Compound  Space group  Case  Method  Remark  Result
reaction Co(acac)3* → Co(acac)2* + acac* on Si-terminated CoSi2(111) precovered with 2.0 acac per nm²  -  1.49 nm² cell, acac: acetylacetonate  harmonic transition-state theory on optB88-vdW//rev-vdW-DF2  the same calculation in rev-vdW-DF2 missed its lab check on clean surfaces' barriers; the surface itself rearranges; a lower path may have been missed; DFT didn't follow the whole path; may be too fast, as any rise to the separated fragments isn't counted  log10 of the forward rate constant in s⁻¹ (200 °C) -4.9; log10 of the forward rate constant in s⁻¹ (300 °C) -2.3; log10 of the forward rate constant in s⁻¹ (400 °C) -0.4; log10 of the reaction probability per collision from the gas (300 °C, if the layer doesn't block it) -10.4
B adatom on Ta(100)  -  -  transition-state theory on RPBE with r²SCAN+rVV10's prefactor  the same calculation in r2SCAN+rVV10 missed its lab check on barriers  rate per path of hopping in the easiest direction (25 °C) 1.7e-21 s⁻¹; rate per path of hopping in the easiest direction (100 °C) 1.1e-14 s⁻¹; rate per path of hopping in the easiest direction (250 °C) 6.3e-07 s⁻¹; rate per path of hopping in the easiest direction (400 °C) 0.013 s⁻¹
lone Co adatom on 3% biaxially compressed Al(111)  -  -  transition-state theory on RPBE with r²SCAN+rVV10's prefactor  not checked against measurements; the adatom is metastable, as it's lower once it enters or rearranges the surface; functionals disagree on its spin; only a scale, as the barrier is under 3 kT  rate per path of hopping in the easiest direction (400 °C) 2.4e+11 s⁻¹
the gas-phase oxidative addition RhCp + H2S → RhHCp(SH)  -  -  transition-state theory with Eckart tunneling on ωB97M-V//ωB97X-D3(BJ)  this method missed its lab check on rates; in ωB97M-V at 300 °C it's limited by collisions, so only an upper bound; part of the path wasn't followed, so the barrier may be higher; needs a change of spin, so may be far slower; overstated, as the saddle lies below the reactants; may be far slower at low pressure  log10 of the rate constant in cm³ molecule⁻¹ s⁻¹ (100 °C, triplet path, high-pressure limit) -9.4; log10 of the rate constant in cm³ molecule⁻¹ s⁻¹ (200 °C, triplet path, high-pressure limit) -9.3; log10 of the rate constant in cm³ molecule⁻¹ s⁻¹ (300 °C, triplet path, high-pressure limit) -9.3; log10 of the rate constant in cm³ molecule⁻¹ s⁻¹ (400 °C, triplet path, high-pressure limit) -9.3
amorphous Al$_{2}$O$_{3}$ on an amorphous InGaZn$_{4}$O$_{7}$ substrate  -  Zn atom (bonded to 3 O at 1.88 Å; 2.6 Å from the defect's centre; 2.7 Å into the amorphous InGaZn4O7 from the interface) at an O vacancy (charge +2; 1.4 Å into the amorphous InGaZn4O7 from the interface) in a stack  PBEsol ΔSCF on HSE06 geometries  atoms' shifts narrowly missed their lab check; one small model of the interface  core-level Zn 2p binding-energy shift (relative to the mean line inside the amorphous InGaZn4O7 without the defect) 0.98 eV; initial-state part of the Zn 2p shift (relative to the mean line inside the amorphous InGaZn4O7 without the defect) 1.24 eV; final-state (screening) part of the Zn 2p shift (relative to the mean line inside the amorphous InGaZn4O7 without the defect) -0.26 eV
amorphous multicomponent oxide with In, Ga and Zn cations in a mole ratio of 2:3:1  -  O atom (bonded to 2 In, 1 Ga and 1 Zn at 1.85 to 2.26 Å), defect-free, melt-quenched sample 5  r²SCAN with semicore states  such values missed their lab check; a learned potential made the glass  quadrupole coupling C_Q of ¹⁷O 3.52 MHz
low-cristobalite SiO$_{2}$(101) carrying 4.9 single (Q³) SiOH groups per 100 Å²  -  reaction B-O-H* + ZrCl4 → B-O-ZrCl3* + HCl (next cycle's ligand exchange; following O-H* + BCl3 → O-BCl2* + HCl and then O-BCl2* + H2O → O-BCl(OH)* + HCl and then O-BCl(OH)* + H2O → O-B(OH)2* + HCl; the grafted B is bonded to one O of the surface), 1.63 nm² supercell  r²SCAN+rVV10  charges from the smooth valence density  Bader charge of the reacting O atom at the transition state -1.46 e; Bader charge of the reacting H atom at the transition state 0.49 e; Bader charge of the reacting Zr atom at the transition state 2.50 e; Bader charge of the reacting Cl atom at the transition state -0.51 e
amorphous In-Ga oxide (In:Ga = 1:5)  -  O atom (bonded to 1 In and 2 Ga; 2.18 Å from the defect) at an O vacancy (charge 0; the missing O was bonded to 4 Ga; nearest metals Ga at 1.9 Å, Ga at 1.9 Å, Ga at 2.4 Å, Ga at 2.8 Å and Ga at 3.1 Å)  r²SCAN  such values missed their lab check; a learned potential made the glass; includes a lasting rearrangement of the glass; the sign means little, as η is near 1  quadrupole coupling C_Q of ¹⁷O 3.74 MHz; field-gradient asymmetry η 0.94
dissociation of SiClI$_{3}$* into SiClI$_{2}$* and I* on the Si-terminated HfSi(210) surface (lattice parameters b < c < a)  -  -  RPBE//rev-vdW-DF2  it probably has a faster way to split; the top lies below the separated reactants or products  energy of the transition state relative to the gas-phase reactant -1.06 eV
gas-phase dissociative ionization e⁻ + Si(NH2)(NMe2)2 → Si(NH2)(NMe2) + NMe2⁺ (rearranged) + 2 e⁻  -  -  B2GP-PLYP-D3(BJ)//ωB97X-D3(BJ)  not checked against measurements  thermochemical threshold energy at 0 K 7.60 eV
GaN(0001):F (3 F per 4 top Ga)  -  ligand transfer F* + Si(CH3)4 → CH3* + SiF(CH3)3, which hands CH3 to a top Ga atom (originally bonded to 3 N and 3 F), 1.40 nm² surface cell  RPBE//r²SCAN+rVV10  not checked against measurements; other bonds change too; the polar slab has an unscreened field  reaction energy (from the separated reactants to the separated products) -0.64 eV; desorption energy of the gaseous product -0.43 eV
Si-Ge bond breaking by HF(aq) in SiGe modeled as a Si(GeH$_{3}$)(OH)$_{2}$-GeH$_{3}$ cluster  -  extra explicit waters: 2, etchant: 1 M, mechanism: associative  B3LYP-D4/C-PCM  this method missed its lab check; ωB97M-V's barriers for Ge and SiGe are far above those from measured etch rates  Gibbs energy rise at 25 °C (between the two points that set ωB97M-V's barrier) 80.7 kJ/mol
gaseous NiI(NH2)  -  name: amidoiodonickel  binary-encounter-Bethe (BEB) theory on Hartree-Fock orbitals with an ωB97M-V threshold  not checked against measurements  electron-impact ionization rate coefficient (Maxwellian electrons, kT = 2 eV) 6.2e-16 m³/s
clean, dimerized Si$_{0.5}$Ge$_{0.5}$(100) with p(2x2) dimer buckling  -  S atom (in F3S; bonded to 3 F, and to Ge of the surface) of reacted SF6 (split into F3S (on Ge), F (on Ge) and 2 × F (on Si)), coverage = 0.82/nm2  HSE06 ΔSCF on r²SCAN+rVV10 geometries  its lab check passed, but had no case like this; one random arrangement of the alloy; other products may be lower; less sure, as electrons probably drifted into a level that the hole pulls down  core-level S 2p3/2 binding energy (from the vacuum level of the adsorbate-free surface, calibrated to one measured line) 171.38 eV
bare (010) surface of NiSi (space group Pnma, b < a and b < c)  -  surface Ni atom (bonded to 4 Si, and to I and Hf of the adsorbate; 0.3 Å above the adsorbate-free surface's top heavy atom) beside intact adsorbed HfI4, coverage = 0.89/nm2  r²SCAN ΔSCF on r²SCAN+rVV10 geometries  its lab check passed, but had no case like this; the thin slab distorts; the surface is metastable, as it has a lower form; partly dissociated, with a bond stretched by over 18%; at best metastable, as a reacted form is lower  core-level Ni 2p3/2 binding-energy shift (relative to the substrate's own line) -0.64 eV; initial-state part of the Ni 2p3/2 shift (relative to the substrate's own line) -0.61 eV; final-state (screening) part of the Ni 2p3/2 shift (relative to the substrate's own line) -0.03 eV
InSb  F-43m  cleavage along the (111) plane, cleaved between atomic layers 2.84 Å apart, one surface In-terminated and the other Sb-terminated  r²SCAN  -  density of broken bonds 5.4 per nm²; longitudinal elastic stiffness along the plane's normal 82 GPa
TiN(100) partially O-substituted on the N sublattice at 5.6 per nm², initially bare  -  recoil ejection of TiO from the surface, outward-normal kick to the whole TiO group incl. shared ligands, 3 Ti-N, 1 Ti-O and 4 O-Ti bonds to the surface, Ti 0.27 Å below the highest atom, 0.71 nm² cell, 0 K  RPBE on r²SCAN geometries  not checked against measurements  frozen-atom removal energy (to take neutral TiO far away with every atom frozen) 10.16 eV
Si3Ge (P-4m2) with As on 1.04% of the Si sites (3.8×10²⁰ cm⁻³)  -  ordered alloy, periodic array of neutral dopants, site beside 2 Si and 2 Ge, at the undoped r2SCAN lattice, site symmetry mm2, no spin-orbit coupling  TASK on r²SCAN geometries  not checked against measurements; another form is close in energy, and other methods may prefer it  energy of the conduction valley at 0.33 of the way from Γ to Z relative to the band edge (undoped host) 0.254 eV; change on doping in the energy of the conduction valley at 0.33 of the way from Γ to Z relative to the band edge -0.004 eV
Mo(110) with one threefold-site O atom per two top-layer Mo atoms (2×1 periodicity)  -  Hf atom (in C13H17HfO; bonded to O and 10 C, and to O of the surface) of reacted Hf(MeCp)2Me(OMe) (split into C13H17HfO (on Mo and O) and CH3 (on Mo)), coverage = 0.55/nm2  PBEsol ΔSCF on r²SCAN+rVV10 geometries  its lab check passed, but had no case like this; its calibration, in a metal, may not carry over; other products may be lower; less sure for a transition metal in a compound  core-level Hf 4f7/2 binding energy (from the Fermi level, calibrated to one measured line) 15.92 eV
monoclinic HfO2  P21/c  Zr on Hf's site next to Zr on Hf's site, net spin 0 μB at charge 0 and 1 μB at charge -1  HISS  the host also self-traps holes; such values missed their lab check  vertical emission energy if radiative (hole capture at charge -1) 5.23 eV
wurtzite AlN  P6$_{3}$mc  substitutional Si on the Al site next to substitutional Ca on the Al site, charge +1, spin 1/2, about C1 symmetry, nucleus: N with 4 Al at 1.86 to 1.91 Å, 2.79 Å from the atom with the most spin  HSE06  -  isotropic ¹⁴N hyperfine coupling a 3.78 MHz; axial ¹⁴N hyperfine coupling b (A∥ = a + 2b) 3.49 MHz; quadrupole coupling eQVzz/h of ¹⁴N -0.10 MHz; net spin on the atom (in its Voronoi cell) 0.060 electrons; net s spin on the atom (in its PAW sphere) 0.002 electrons; net p spin on the atom (in its PAW sphere) 0.045 electrons
a regular As-As bond with added Cl near the interface of Al2O3 on As-terminated In0.5Ga0.5As(001)  -  1.2 Å into the In0.5Ga0.5As from interface 1, the upper As-terminated (001) face of In0.5Ga0.5As against Al2O3  TASK  one site in one model; one charge is only metastable; the passivant doesn't stay bonded at the defect; includes a wider rearrangement of the stack; the same calculation in HSE06 missed its lab check  transition level above valence band of In0.5Ga0.5As (+2/0) -0.69 eV; transition level above valence band of In0.5Ga0.5As (+1/0) -0.95 eV
an O vacancy with added N near the interface of Al2O3 on 4H-SiC(0001)  -  0.8 Å into the amorphous Al2O3 from interface 1, the Si face, (0001), of 4H-SiC against Al2O3  HISS  one site in one model; includes a wider rearrangement of the stack; not checked against measurements  passivation reaction energy (negative if exothermic) exchanging atoms with N2 molecules (Fermi level at mid-gap of 4H-SiC) -1.60 eV; passivation reaction energy (negative if exothermic) from NH3, releasing 3/2 H2 (Fermi level at mid-gap of 4H-SiC) -0.37 eV
MgO  Fm-3m  Mg vacancy defect next to substitutional Sc on the Mg site, q = 0, S = 1/2, approximate Cs symmetry  HSE06  HSE06, which gave the structure, may spread the hole too far  net spin on all the Mg atoms -0.02 electrons; net spin on all the O atoms 1.02 electrons; net spin on all the Sc atoms 0.00 electrons
clean NiAl(110) surface  -  ordered monolayer of the thiol C6H5F9S (R-SH → RS* + ½ H2, R = 1H,1H,2H,2H-perfluorohexyl), 3.46 molecules/nm², 2 per cell  r²SCAN+rVV10 on rev-vdW-DF2 geometries  not checked against measurements  reaction energy per molecule (from the uncoated surface and the gas, negative if favourable) -1.79 eV; work function of the uncoated surface 4.88 eV
the reaction 151/5 CuAl(s) + Cu(hfac)(cod)(g) → 52/15 Cu9Al4(s) + 2/3 Al2O3(s) + 13/4 Al4C3(s) + 2 AlF3(s) + 13/4 CH4(g)  -  cod: 1,5-cyclooctadiene, hfac: hexafluoroacetylacetonate  RPBE//rev-vdW-DF2  this method missed its lab check, putting depositions too far uphill  electronic reaction energy -22.16 eV; reaction free energy with each gas at 1 bar (200 °C) -23.22 eV; reaction free energy with each gas at 1 bar (300 °C) -23.32 eV; reaction free energy with each gas at 1 bar (400 °C) -23.45 eV
gas-phase reaction AlMeCl2(AsH3) → AlMeCl2 + AsH3  -  -  a collision-limit estimate on r²SCAN-D4//PBE0-D3(BJ)  not checked against measurements  log10 of an upper bound on the high-pressure rate constant in s⁻¹ (200 °C) 12.2
cubic rocksalt (B1) AlN with indium and yttrium substituting 12.5% and 12.5% of the cations, respectively  -  no applied stress, one SQS realization with cell contents Al$_{36}$In$_{6}$Y$_{6}$N$_{48}$  r²SCAN+rVV10  this method missed its lab check  energy relative to the wurtzite phase 403.2 meV per formula unit
Si₂Ge≡Ge• centre near the SiO$_{2}$/relaxed Si$_{0.5}$Ge$_{0.5}$(001) interface  -  0.5 Å into the Si0.5Ge0.5 from interface 2, total charge 0, reaction: Ge-H → bare Ge + H on a nearby anion  RPBE + transition-state theory with a kT/h prefactor  one path at one site in one model; the same calculation in HSE06 missed its lab check  log10 of the zero-point-corrected forward rate per second (at 125 °C) -8.8; log10 of the zero-point-corrected forward rate per second (at 400 °C) 0.3
lone Pd adatom at a square-microfaceted A step on Ni(111)  -  -  transition-state theory on r²SCAN+rVV10 with RPBE's prefactor  this method missed its lab check on barriers  rate per path of hopping along the step's foot (25 °C) 51000 s⁻¹; rate per path of hopping along the step's foot (100 °C) 1.8e+06 s⁻¹; rate per path of hopping along the step's foot (250 °C) 1.1e+08 s⁻¹; rate per path of hopping along the step's foot (400 °C) 1.1e+09 s⁻¹
solution-phase reaction CH$_{3}$C(O)OOH + Si(OH)$_{3}$(Si(SiH$_{3}$)$_{3}$) → CH$_{3}$COOH + Si(OH)$_{3}$(OSi(SiH$_{3}$)$_{3}$) (solvent: water)  -  1 molar in pure water, molecules treated as undissociated, explicit solvent omitted  DLPNO-CCSD(T)/CBS//B3LYP-D4 plus ωB97M-V/SMD solvation  checked against only a few measurements  Gibbs energy of reaction at 25 °C -517.0 kJ/mol
PtAl  P213  free-standing 3.9 nm thick (100) film, 32 atomic layers, both faces Al/Pt-terminated and cut 0.92 Å above the next Al/Pt layer, 300 K, current along the more conductive in-plane <100> axis, by projection on atomic spheres  r²SCAN  -  share of the ballistic conductance (layer 7 from the top, Al/Pt) 2.3 %; share of the ballistic conductance (layer 8 from the top, Al/Pt) 2.3 %; share of the ballistic conductance (layer 9 from the top, Al/Pt) 2.2 %; share of the ballistic conductance (layer 10 from the top, Al/Pt) 2.4 %; share of the ballistic conductance (layer 11 from the top, Al/Pt) 2.3 %; share of the ballistic conductance (layer 12 from the top, Al/Pt) 2.4 %